Relaxed structures from a DFT study of Nb at the Σ5 (210)[001] symmetric tilt grain boundary in fcc Rh

They can include metastable forms and reference structures, such as a clean host or a free molecule. Learned potentials proposed many of the starting structures, and made any amorphous part.

A periodic cell (NbRh149), relaxed in r2SCAN with the first 25 atoms held:
150
Lattice="9.5015 -4.2492 0 0 8.4984 0 0 0 26.248" pbc="T T T"
Rh 6.651 -1.635 1.146
Rh 0.95 2.614 1.146
Rh 4.751 2.614 1.146
Rh 8.551 2.614 1.146
Rh 2.85 6.863 1.146
Rh 8.551 -3.368 1.787
Rh 2.85 0.881 1.787
Rh 6.651 0.881 1.787
Rh 0.95 5.13 1.787
Rh 4.751 5.13 1.787
Rh 8.551 -3.421 24.378
Rh 2.85 0.828 24.378
Rh 6.651 0.828 24.378
Rh 0.95 5.077 24.378
Rh 4.751 5.077 24.378
Rh 6.651 -1.704 25.025
Rh 0.95 2.545 25.025
Rh 4.751 2.545 25.025
Rh 8.551 2.545 25.025
Rh 2.85 6.794 25.025
Rh 0.95 0.021 26.214
Rh 4.751 0.021 26.214
Rh 8.551 0.021 26.214
Rh 2.85 4.27 26.214
Rh 6.651 4.27 26.214
Rh 4.751 -0.814 2.689
Rh 8.552 -0.816 2.693
Rh 2.851 3.433 2.693
Rh 6.651 3.435 2.69
Rh 0.95 7.683 2.692
Rh 6.65 -2.537 3.575
Rh 0.95 1.71 3.575
Rh 4.752 1.712 3.575
Rh 8.552 1.713 3.576
Rh 2.849 5.963 3.576
Rh 2.85 0.031 4.378
Rh 6.652 0.029 4.374
Rh 0.95 4.278 4.379
Rh 4.749 4.279 4.374
Rh 8.551 4.28 4.377
Rh 4.749 -1.673 5.242
Rh 8.546 -1.674 5.247
Rh 2.854 2.575 5.247
Rh 6.651 2.576 5.242
Rh 0.949 6.826 5.246
Rh 0.95 0.886 6.13
Rh 4.75 0.88 6.118
Rh 8.552 0.883 6.125
Rh 2.85 5.132 6.124
Rh 6.652 5.129 6.117
Rh 2.847 -0.804 6.914
Rh 6.654 -0.81 6.912
Rh 0.95 3.448 6.895
Rh 4.747 3.44 6.912
Rh 8.554 3.445 6.914
Rh 8.552 -2.508 7.798
Rh 2.85 1.741 7.799
Rh 6.653 1.747 7.785
Rh 0.95 5.994 7.8
Rh 4.749 5.996 7.784
Rh 4.772 0.032 8.633
Rh 6.63 4.281 8.633
Rh 0.95 0.047 8.68
Rh 8.544 0.039 8.663
Rh 2.857 4.288 8.663
Rh 6.661 -1.645 9.462
Rh 0.95 2.606 9.463
Rh 4.74 2.605 9.462
Rh 8.551 2.611 9.46
Rh 2.85 6.86 9.46
Rh 6.629 0.914 10.326
Rh 0.949 5.1 10.348
Rh 4.772 5.164 10.326
Rh 8.562 -3.37 10.389
Rh 2.838 0.879 10.389
Rh 4.762 -0.812 11.241
Rh 6.639 3.438 11.241
Rh 8.535 -0.814 11.27
Rh 2.866 3.436 11.268
Rh 0.95 7.673 11.267
Rh 6.647 -2.534 11.909
Rh 4.754 1.714 11.908
Rh 8.536 1.718 11.895
Nb 0.95 1.774 11.94
Rh 2.866 5.966 11.895
Rh 2.88 -0.044 13.083
Rh 6.64 -0.016 13.098
Rh 4.762 4.233 13.098
Rh 8.523 4.205 13.083
Rh 0.95 4.282 13.083
Rh 6.645 -2.608 14.277
Rh 0.949 1.606 14.292
Rh 4.754 1.642 14.277
Rh 8.535 1.634 14.276
Rh 2.864 5.884 14.275
Rh 4.759 -0.881 14.927
Rh 8.552 -0.886 14.905
Rh 2.85 3.363 14.905
Rh 6.644 3.368 14.927
Rh 0.95 7.605 14.91
Rh 8.531 -3.439 15.823
Rh 2.869 0.81 15.824
Rh 6.648 0.818 15.827
Rh 0.949 5.058 15.808
Rh 4.752 5.067 15.827
Rh 6.653 -1.71 16.709
Rh 4.747 2.54 16.709
Rh 8.553 2.539 16.706
Rh 0.949 2.55 16.728
Rh 2.848 6.789 16.706
Rh 0.95 -0.022 17.5
Rh 4.753 -0.028 17.514
Rh 8.55 -0.025 17.501
Rh 2.851 4.225 17.501
Rh 6.648 4.221 17.514
Rh 8.549 -2.572 18.375
Rh 2.851 1.677 18.375
Rh 6.651 1.678 18.377
Rh 0.949 5.928 18.372
Rh 4.75 5.927 18.377
Rh 2.849 -0.876 19.254
Rh 6.65 -0.875 19.255
Rh 0.949 3.373 19.251
Rh 4.75 3.374 19.255
Rh 8.552 3.374 19.253
Rh 0.95 0.812 20.039
Rh 4.751 0.813 20.043
Rh 8.552 0.812 20.039
Rh 2.85 5.062 20.039
Rh 6.651 5.062 20.043
Rh 4.75 -1.738 20.923
Rh 8.551 -1.739 20.924
Rh 2.85 2.51 20.923
Rh 6.652 2.511 20.923
Rh 0.95 6.76 20.921
Rh 2.85 -0.035 21.791
Rh 6.651 -0.035 21.792
Rh 0.95 4.212 21.787
Rh 4.75 4.214 21.792
Rh 8.551 4.214 21.791
Rh 6.651 -2.6 22.587
Rh 0.95 1.647 22.587
Rh 4.751 1.649 22.587
Rh 8.552 1.648 22.586
Rh 2.85 5.897 22.586
Rh 4.751 -0.873 23.476
Rh 8.552 -0.873 23.475
Rh 2.85 3.376 23.475
Rh 6.652 3.376 23.475
Rh 0.95 7.623 23.474

A slab (NbRh149, net moment 7.3 μB), relaxed in r2SCAN with the first 25 atoms held:
150
Lattice="9.5015 -4.2492 0 0 8.4984 0 0 0 37.74" pbc="T T F"
Rh 8.548 -3.457 17.471
Rh 2.847 0.792 17.471
Rh 6.647 0.792 17.471
Rh 0.946 5.041 17.471
Rh 4.747 5.041 17.471
Rh 6.647 -1.758 18.122
Rh 0.947 2.491 18.122
Rh 4.747 2.491 18.122
Rh 8.548 2.491 18.122
Rh 2.847 6.74 18.122
Rh 0.947 0.028 19.313
Rh 4.747 0.028 19.313
Rh 8.548 0.028 19.313
Rh 2.847 4.278 19.313
Rh 6.647 4.278 19.313
Rh 6.647 -1.56 20.485
Rh 0.947 2.688 20.485
Rh 4.747 2.688 20.485
Rh 8.548 2.688 20.485
Rh 2.847 6.938 20.485
Rh 8.548 -3.306 21.118
Rh 2.847 0.943 21.118
Rh 6.647 0.943 21.118
Rh 0.946 5.192 21.118
Rh 4.747 5.192 21.118
Rh 2.845 -0.075 6.494
Rh 6.646 -0.075 6.494
Rh 0.945 4.174 6.494
Rh 4.746 4.174 6.494
Rh 8.546 4.174 6.494
Rh 6.646 -2.635 7.256
Rh 0.945 1.614 7.256
Rh 4.745 1.614 7.256
Rh 8.546 1.614 7.256
Rh 2.845 5.863 7.256
Rh 4.745 -0.954 8.012
Rh 8.545 -0.954 8.012
Rh 2.844 3.295 8.012
Rh 6.645 3.295 8.012
Rh 0.944 7.545 8.012
Rh 8.546 -3.464 8.924
Rh 2.845 0.785 8.924
Rh 6.646 0.785 8.924
Rh 0.945 5.035 8.924
Rh 4.745 5.035 8.924
Rh 6.646 -1.754 9.776
Rh 0.945 2.495 9.776
Rh 4.745 2.495 9.776
Rh 8.546 2.495 9.776
Rh 2.845 6.744 9.776
Rh 0.945 -0.071 10.595
Rh 4.746 -0.071 10.595
Rh 8.547 -0.07 10.595
Rh 2.846 4.179 10.595
Rh 6.646 4.179 10.595
Rh 8.546 -2.623 11.459
Rh 2.845 1.626 11.459
Rh 6.646 1.626 11.459
Rh 0.945 5.875 11.459
Rh 4.746 5.875 11.459
Rh 2.846 -0.931 12.316
Rh 6.647 -0.931 12.317
Rh 0.946 3.318 12.317
Rh 4.747 3.318 12.317
Rh 8.547 3.318 12.316
Rh 0.946 0.76 13.127
Rh 4.746 0.76 13.127
Rh 8.547 0.76 13.127
Rh 2.846 5.01 13.127
Rh 6.647 5.01 13.127
Rh 4.747 -1.781 14.018
Rh 8.547 -1.781 14.018
Rh 2.846 2.468 14.018
Rh 6.647 2.468 14.018
Rh 0.946 6.717 14.018
Rh 2.847 -0.082 14.872
Rh 6.648 -0.082 14.872
Rh 0.947 4.167 14.872
Rh 4.747 4.167 14.872
Rh 8.548 4.167 14.872
Rh 6.647 -2.648 15.671
Rh 0.946 1.601 15.67
Rh 4.747 1.601 15.671
Rh 8.547 1.601 15.671
Rh 2.846 5.851 15.671
Rh 4.747 -0.913 16.567
Rh 8.548 -0.912 16.568
Rh 2.847 3.337 16.567
Rh 6.648 3.337 16.567
Rh 0.947 7.586 16.567
Rh 4.747 -0.755 22.035
Rh 8.545 -0.756 22.037
Rh 2.85 3.494 22.037
Rh 6.647 3.495 22.035
Rh 0.947 7.743 22.038
Rh 6.648 -2.475 22.907
Rh 0.947 1.78 22.913
Rh 4.747 1.774 22.908
Rh 8.547 1.777 22.913
Rh 2.847 6.026 22.913
Rh 2.846 0.093 23.714
Rh 6.651 0.088 23.716
Rh 0.947 4.346 23.697
Rh 4.744 4.337 23.716
Rh 8.549 4.342 23.713
Rh 4.746 -1.615 24.588
Rh 8.547 -1.619 24.598
Rh 2.846 2.63 24.598
Rh 6.647 2.634 24.588
Rh 0.946 6.881 24.598
Rh 4.764 0.928 25.437
Rh 6.631 5.177 25.437
Rh 0.947 0.944 25.463
Rh 8.542 0.935 25.463
Rh 2.852 5.184 25.463
Rh 2.845 -0.751 26.273
Rh 6.655 -0.751 26.277
Rh 0.946 3.493 26.274
Rh 4.738 3.498 26.277
Rh 8.547 3.499 26.273
Rh 8.552 -2.449 27.148
Rh 2.841 1.8 27.148
Rh 6.626 1.83 27.129
Rh 0.945 6.025 27.136
Rh 4.768 6.079 27.128
Rh 0.945 0.122 27.993
Rh 4.751 0.116 27.978
Rh 8.558 0.103 27.993
Rh 2.834 4.353 27.993
Rh 6.641 4.365 27.979
Rh 6.657 -1.593 28.818
Rh 4.735 2.656 28.818
Rh 8.544 2.659 28.814
Rh 2.848 6.908 28.814
Nb 0.945 2.663 28.937
Rh 8.54 -3.327 29.728
Rh 2.852 0.922 29.729
Rh 6.644 0.925 29.707
Rh 0.945 5.199 29.718
Rh 4.748 5.174 29.708
Rh 4.781 -0.779 30.506
Rh 8.515 -0.746 30.534
Rh 2.877 3.502 30.532
Rh 6.611 3.47 30.507
Rh 0.946 7.768 30.51
Rh 6.636 -2.488 31.259
Rh 0.945 1.779 31.304
Rh 4.759 1.761 31.259
Rh 8.539 1.829 31.252
Rh 2.855 6.078 31.252

A slab (NbRh149, net moment 5.8 μB), relaxed in r2SCAN with the first 25 atoms held:
150
Lattice="9.5015 -4.2492 0 0 8.4984 0 0 0 37.74" pbc="T T F"
Rh 8.548 -3.457 17.471
Rh 2.847 0.792 17.471
Rh 6.647 0.792 17.471
Rh 0.946 5.041 17.471
Rh 4.747 5.041 17.471
Rh 6.647 -1.758 18.122
Rh 0.947 2.491 18.122
Rh 4.747 2.491 18.122
Rh 8.548 2.491 18.122
Rh 2.847 6.74 18.122
Rh 0.947 0.028 19.313
Rh 4.747 0.028 19.313
Rh 8.548 0.028 19.313
Rh 2.847 4.278 19.313
Rh 6.647 4.278 19.313
Rh 6.647 -1.56 20.485
Rh 0.947 2.688 20.485
Rh 4.747 2.688 20.485
Rh 8.548 2.688 20.485
Rh 2.847 6.938 20.485
Rh 8.548 -3.306 21.118
Rh 2.847 0.943 21.118
Rh 6.647 0.943 21.118
Rh 0.946 5.192 21.118
Rh 4.747 5.192 21.118
Rh 6.669 -0.088 6.446
Rh 0.922 4.161 6.447
Rh 2.888 -0.119 6.505
Rh 4.705 4.13 6.504
Rh 8.547 4.284 6.466
Rh 6.63 -2.641 7.248
Rh 0.962 1.609 7.249
Rh 8.547 1.68 7.247
Rh 4.726 1.618 7.266
Rh 2.866 5.867 7.267
Nb 8.546 -0.921 7.901
Rh 4.78 -0.959 8.014
Rh 2.809 3.29 8.014
Rh 6.646 3.303 8
Rh 0.944 7.552 8
Rh 8.546 -3.45 8.918
Rh 2.847 0.777 8.926
Rh 6.66 0.781 8.901
Rh 0.931 5.031 8.901
Rh 4.743 5.026 8.926
Rh 6.65 -1.762 9.774
Rh 0.942 2.487 9.775
Rh 4.728 2.509 9.775
Rh 8.546 2.472 9.772
Rh 2.864 6.758 9.775
Rh 0.943 -0.077 10.592
Rh 4.755 -0.07 10.595
Rh 8.547 -0.085 10.572
Rh 2.836 4.18 10.596
Rh 6.648 4.172 10.592
Rh 6.646 1.621 11.449
Rh 8.546 -2.625 11.454
Rh 2.86 1.617 11.472
Rh 0.945 5.87 11.45
Rh 4.732 5.866 11.472
Rh 2.846 -0.931 12.317
Rh 6.653 -0.931 12.311
Rh 0.94 3.318 12.311
Rh 4.746 3.318 12.316
Rh 8.547 3.313 12.311
Rh 0.945 0.761 13.124
Rh 4.75 0.758 13.124
Rh 8.547 0.768 13.149
Rh 2.842 5.007 13.124
Rh 6.647 5.011 13.124
Rh 4.747 -1.782 14.019
Rh 8.547 -1.777 14.017
Rh 2.845 2.467 14.02
Rh 6.645 2.469 14.013
Rh 0.947 6.718 14.013
Rh 2.848 -0.082 14.873
Rh 6.646 -0.082 14.872
Rh 0.948 4.167 14.872
Rh 4.747 4.167 14.873
Rh 8.548 4.167 14.871
Rh 6.647 -2.647 15.67
Rh 0.946 1.602 15.67
Rh 4.748 1.602 15.671
Rh 8.547 1.603 15.673
Rh 2.844 5.851 15.671
Rh 4.747 -0.913 16.568
Rh 8.548 -0.913 16.57
Rh 2.848 3.337 16.567
Rh 6.648 3.338 16.567
Rh 0.947 7.587 16.567
Rh 4.747 -0.757 22.038
Rh 8.548 -0.757 22.038
Rh 2.847 3.493 22.038
Rh 6.648 3.492 22.038
Rh 0.947 7.741 22.038
Rh 6.648 -2.474 22.91
Rh 0.947 1.775 22.91
Rh 4.747 1.775 22.91
Rh 8.548 1.775 22.911
Rh 2.847 6.025 22.91
Rh 2.847 0.09 23.712
Rh 6.648 0.09 23.712
Rh 0.947 4.339 23.712
Rh 4.747 4.339 23.712
Rh 8.548 4.339 23.712
Rh 4.747 -1.618 24.595
Rh 8.547 -1.618 24.595
Rh 2.846 2.631 24.595
Rh 6.647 2.631 24.595
Rh 0.946 6.881 24.595
Rh 0.947 0.937 25.454
Rh 4.747 0.937 25.454
Rh 8.548 0.937 25.454
Rh 2.847 5.186 25.454
Rh 6.648 5.186 25.454
Rh 2.846 -0.752 26.27
Rh 6.647 -0.752 26.27
Rh 0.946 3.498 26.27
Rh 4.746 3.497 26.27
Rh 8.547 3.498 26.27
Rh 8.547 -2.447 27.141
Rh 2.846 1.802 27.141
Rh 6.647 1.802 27.141
Rh 0.946 6.051 27.141
Rh 4.747 6.051 27.141
Rh 0.945 0.113 27.977
Rh 4.746 0.113 27.977
Rh 8.547 0.113 27.977
Rh 2.846 4.362 27.977
Rh 6.646 4.362 27.977
Rh 6.646 -1.593 28.814
Rh 0.946 2.657 28.814
Rh 4.746 2.657 28.814
Rh 8.547 2.657 28.814
Rh 2.846 6.906 28.814
Rh 8.546 -3.331 29.726
Rh 2.845 0.918 29.726
Rh 6.646 0.918 29.726
Rh 0.945 5.167 29.726
Rh 4.745 5.167 29.726
Rh 4.746 -0.764 30.489
Rh 8.547 -0.764 30.489
Rh 2.846 3.486 30.489
Rh 6.646 3.486 30.489
Rh 0.946 7.735 30.489
Rh 6.647 -2.457 31.247
Rh 0.946 1.792 31.247
Rh 4.747 1.792 31.247
Rh 8.547 1.792 31.247
Rh 2.846 6.041 31.247

A slab (NbRh149, net moment 4.6 μB), relaxed in r2SCAN with the first 25 atoms held:
150
Lattice="9.5015 -4.2492 0 0 8.4984 0 0 0 37.74" pbc="T T F"
Rh 8.548 -3.457 17.471
Rh 2.847 0.792 17.471
Rh 6.647 0.792 17.471
Rh 0.946 5.041 17.471
Rh 4.747 5.041 17.471
Rh 6.647 -1.758 18.122
Rh 0.947 2.491 18.122
Rh 4.747 2.491 18.122
Rh 8.548 2.491 18.122
Rh 2.847 6.74 18.122
Rh 0.947 0.028 19.313
Rh 4.747 0.028 19.313
Rh 8.548 0.028 19.313
Rh 2.847 4.278 19.313
Rh 6.647 4.278 19.313
Rh 6.647 -1.56 20.485
Rh 0.947 2.688 20.485
Rh 4.747 2.688 20.485
Rh 8.548 2.688 20.485
Rh 2.847 6.938 20.485
Rh 8.548 -3.306 21.118
Rh 2.847 0.943 21.118
Rh 6.647 0.943 21.118
Rh 0.946 5.192 21.118
Rh 4.747 5.192 21.118
Rh 2.846 -0.076 6.494
Rh 6.646 -0.076 6.494
Rh 0.945 4.174 6.494
Rh 4.746 4.174 6.494
Rh 8.546 4.174 6.494
Rh 6.646 -2.636 7.256
Rh 0.945 1.614 7.256
Rh 4.746 1.614 7.256
Rh 8.546 1.614 7.256
Rh 2.845 5.863 7.256
Rh 4.745 -0.954 8.012
Rh 8.545 -0.954 8.012
Rh 2.845 3.295 8.012
Rh 6.645 3.295 8.012
Rh 0.944 7.544 8.012
Rh 8.546 -3.464 8.923
Rh 2.845 0.785 8.923
Rh 6.646 0.785 8.923
Rh 0.945 5.034 8.923
Rh 4.745 5.034 8.923
Rh 6.646 -1.754 9.775
Rh 0.945 2.495 9.776
Rh 4.746 2.495 9.776
Rh 8.546 2.495 9.775
Rh 2.845 6.744 9.776
Rh 0.945 -0.071 10.595
Rh 4.746 -0.071 10.595
Rh 8.547 -0.071 10.595
Rh 2.846 4.178 10.595
Rh 6.646 4.179 10.595
Rh 8.546 -2.624 11.459
Rh 2.846 1.626 11.459
Rh 6.646 1.626 11.459
Rh 0.945 5.875 11.459
Rh 4.746 5.875 11.459
Rh 2.846 -0.932 12.316
Rh 6.647 -0.931 12.316
Rh 0.946 3.318 12.316
Rh 4.747 3.318 12.316
Rh 8.547 3.318 12.316
Rh 0.946 0.76 13.127
Rh 4.746 0.76 13.127
Rh 8.547 0.76 13.127
Rh 2.846 5.009 13.127
Rh 6.647 5.01 13.127
Rh 4.747 -1.781 14.018
Rh 8.547 -1.781 14.018
Rh 2.846 2.468 14.018
Rh 6.647 2.468 14.017
Rh 0.946 6.717 14.017
Rh 2.847 -0.083 14.872
Rh 6.648 -0.083 14.872
Rh 0.947 4.167 14.872
Rh 4.748 4.167 14.872
Rh 8.548 4.167 14.872
Rh 6.647 -2.648 15.671
Rh 0.946 1.601 15.671
Rh 4.747 1.601 15.67
Rh 8.547 1.601 15.67
Rh 2.846 5.85 15.67
Rh 4.747 -0.913 16.567
Rh 8.548 -0.913 16.567
Rh 2.848 3.337 16.567
Rh 6.648 3.336 16.567
Rh 0.947 7.586 16.567
Rh 4.747 -0.756 22.036
Rh 8.548 -0.757 22.035
Rh 2.847 3.493 22.036
Rh 6.647 3.495 22.035
Rh 0.947 7.744 22.035
Rh 6.648 -2.472 22.91
Rh 0.947 1.777 22.91
Rh 4.749 1.776 22.91
Rh 8.548 1.776 22.906
Rh 2.846 6.026 22.91
Rh 2.848 0.09 23.71
Rh 6.646 0.091 23.717
Rh 0.949 4.34 23.717
Rh 4.747 4.34 23.71
Rh 8.548 4.341 23.715
Rh 4.75 -1.618 24.59
Rh 8.548 -1.613 24.6
Rh 2.843 2.631 24.589
Rh 6.647 2.634 24.592
Rh 0.946 6.884 24.592
Rh 8.548 0.944 25.432
Rh 0.945 0.94 25.457
Rh 4.752 0.933 25.456
Rh 2.843 5.183 25.455
Rh 6.649 5.189 25.456
Rh 2.845 -0.752 26.266
Rh 6.651 -0.752 26.284
Rh 0.941 3.497 26.284
Rh 4.748 3.497 26.266
Rh 8.547 3.492 26.276
Rh 8.547 -2.446 27.149
Rh 2.862 1.792 27.119
Rh 6.645 1.798 27.142
Rh 0.948 6.047 27.141
Rh 4.731 6.041 27.12
Rh 0.949 0.112 27.979
Rh 4.751 0.109 27.978
Rh 8.547 0.106 28.021
Rh 2.841 4.359 27.978
Rh 6.643 4.361 27.979
Rh 6.662 -1.593 28.837
Rh 8.547 2.625 28.829
Rh 0.931 2.656 28.837
Rh 4.719 2.676 28.81
Rh 2.873 6.926 28.81
Rh 8.546 -3.372 29.689
Rh 2.841 0.936 29.722
Rh 6.636 0.927 29.729
Rh 0.956 5.177 29.73
Rh 4.75 5.184 29.722
Rh 4.759 -0.759 30.498
Rh 2.835 3.491 30.498
Rh 6.626 3.484 30.474
Rh 0.967 7.733 30.474
Nb 8.546 -0.728 30.588
Rh 4.734 1.797 31.248
Rh 2.859 6.046 31.248
Rh 6.716 -2.39 31.296
Rh 8.548 1.787 31.294
Rh 0.878 1.859 31.296
